Simulation summary

Crystal; Method; Height of Mn above the clean surface's top atoms [Å]; Displacement of Mn from the lattice site [Å]; Distance from Mn to the nearest N [Å]; Distance from Mn to the nearest Ti [Å]; Bader charge of Mn [e]; Change in the slab's magnetic moment [μB]
substitutional Mn replacing one Ti atom at a depth of 0.2 Å beneath the TiN(100) surface; rev-vdW-DF2; -0.04; 0.13; 2.12; 2.98; 1.24; 3.8